HSE03 gives a (100)-oriented surface of BaCa4Sr8 in I4/m (7.4 Å thick film) a WF of 2.62 eV.
DFT-LDA gives Cl replacing S (ClS) in zirconium monosulfide in P4/nmm (1-in-16 replacement) a density of states within about 0.4 eV of the Fermi energy of 0.610 states/eV per atom.
HSE06 hybrid DFT gives Bi substituting for Si in HfWSi in Pnma (1 in 8) a density of states within about 0.4 eV of the Fermi energy of 0.353 states/eV per atom.
SevenNet-0 (machine-learned potential) predicts that the (100) surface of BaGa in I4/mmm (11.0 Å film) has a γ_surf of 0.37 J/m2.
RPA@PBEsol gives Co2Ni5Pd in Pm (remark: doubtful: it includes the strain energy of another functional's geometry) an enthalpy of formation of 0.02 eV/atom.
GGA-PBEsol gives Sc3C in R-3m (remark: without LO-TO splitting) a highest Γ-point phonon frequency of 484 cm-1.
GGA-PBEsol predicts that Ge replacing Si (GeSi) (site 3 of 3) in PdPtSi in Pm (1-in-12 replacement) has a density of states within about 0.4 eV of the Fermi energy of 0.219 states/eV per atom.
GGA-PBEsol gives a (11-20)-oriented surface of Co3Ni in R-3m (6.1 Å thick film) a WF of 4.60 eV.
BLYP predicts that a (110)-oriented surface of silver aluminate in I-42d (8.7 Å thick film) (remark: doubtful: it includes the strain energy of another functional's geometry) has a γ_surf of 1.10 J/m2.
MACE-MPA-0 (machine-learned potential) gives CrCs2I6In in Fm-3m (remark: not the ground state) an average volume per atom of 44.5 Å³/atom.
r2SCAN meta-GGA predicts that the neutral Si vacancy (VSi) (next to 4 Si) in a sheet of SeSi2 (supercell of 24 atoms) (remark: doubtful) has an ionization potential of 5.25 eV.
HSE06 hybrid DFT predicts that a slab model of the (010) surface of AlIrLa (thickness ≈ 8 Å, indices referred to the ordered cell, Sb substituted for the outermost Al) has a calculated bandgap energy of 0.00 eV.
r2SCAN meta-GGA predicts that the neutral Ti vacancy (VTi) in Al3TaTi2 in Cmmm (supercell of 36 atoms) has a mean outward relaxation of the nearest neighbours around the defect of -0.016 angstrom and a maximum change in position of a host atom of 0.055 angstrom.
GGA-PBEsol predicts that a neutral Sb-on-P antisite (next to 6 Ti) in ZrTi3Sb2P2 in P3m1 (32-atom cell, from the pure elements) has a ΔE_f of 2.30 eV.
HSE06 hybrid DFT predicts that La2P2PtRh in P-6m2 has a density of states within about 0.2 eV of the Fermi energy of 0.218 states/eV per atom.
r²SCAN+SOC gives In replacing Si (InSi) (site 1 of 10) in ordered Ge0.5Si6.5C in Cm (1-in-26 replacement) a density of states within about 0.4 eV of the Fermi energy of 0.120 states/eV per atom.
GGA-PBEsol predicts that Zn replacing Bi (ZnBi) in BiLiSe4Sn2 in P2/m (1-in-4 replacement) (remark: doubtful) has a substitutional energy of 0.23 eV.
HSE06 hybrid DFT predicts that the neutral As vacancy (VAs) (next to 2 Ca, 1 Hf and 3 Y) in As4CaHfY2 in P2/m (32 atoms per supercell, pure elements as reference) (remark: doubtful: it includes the strain energy of another functional's geometry) has a ΔE_f of 2.89 eV.
r2SCAN meta-GGA predicts that Hf2TaTiV4Ge4 in Amm2 has an average volume per atom of 15.7 Å³/atom.
r2SCAN meta-GGA predicts that CGe8Sn in Cm has an average Ge nearest-neighbor distance of 2.351 angstrom.
GGA-PBEsol gives a (110)-oriented surface of Hf2N3Sc2 in C2/m (9.1 Å thick film) a γ_surf of 2.58 J/m2.
N12-SX gives a (10-10)-oriented surface of MgSSeZn in P63mc (10.4 Å thick film) an ionization potential of 6.13 eV.
r2SCAN meta-GGA gives a (101)-oriented surface of Ir2Mo in I41/amd (7.6 Å thick film) an average nearest-neighbor distance of 2.592 angstrom, a slab thickness d between the centres of the outermost atoms of 6.919 angstrom and a shortest interatomic distance d_min of 2.535 angstrom.
r2SCAN meta-GGA predicts that a (110)-oriented surface of CuInSn in F-43m (4.5 Å thick film) has an average nearest-neighbor distance of 2.663 angstrom, a slab thickness d between the centres of the outermost atoms of 2.243 angstrom and a shortest interatomic distance d_min of 2.654 angstrom.
DD-r²SCANH gives Cd3PbS4 in Pm a calculated max. energy gap near E_F of 2.235 eV and a calculated energy gap between occupied and unoccupied states of 2.235 eV.
r²SCAN-L gives a neutral C interstitial (C_i) in Cu2Hf3PtZn3 in P31m (27 atoms per supercell, pure elements as reference) (remark: doubtful: it includes the strain energy of another functional's geometry) a ΔE_f of 0.06 eV.
DFT-LDA predicts that Nb substituting for Zr (next to 6 S) in Zr2Sn3S7Se3 in P1 (1 in 4) (remark: doubtful: the moment doesn't fit the electron count, so bands are partly filled on this k-mesh) has a total magnetic moment per cell of 0.816 Bohr magnetons and a largest local spin magnetic moment μ_spin of 0.285 Bohr magnetons.
r2SCAN meta-GGA gives NbO8TiW2 in Pmm2 (remark: doubtful: it relaxed to a cell whose proportions differ from the given one's by over 8%) a density of states within about 0.4 eV of the Fermi energy of 0.465 states/eV per atom.
HSE06 hybrid DFT gives LaAgInGa in F-43m a calculated bandgap energy of 0.00 eV.
GGA-PBEsol predicts that a (111)-oriented surface of thallium hexachloroplatinate in Fm-3m (16.8 Å thick film) has an electron affinity of 5.14 eV.
HSE06 hybrid DFT predicts that Zr replacing Ta (ZrTa) (site 1 of 2) in HfN4TaTi2 in P3m1 (25% Zr doping) has a density of states within about 0.4 eV of the Fermi energy of 0.275 states/eV per atom.
r2SCAN meta-GGA gives the (11-20) surface of RbAuTe in P63/mmc (9.4 Å film) an average nearest-neighbor distance of 2.891 angstrom, a slab thickness d between the centres of the outermost atoms of 7.642 angstrom and a shortest interatomic distance d_min of 2.584 angstrom.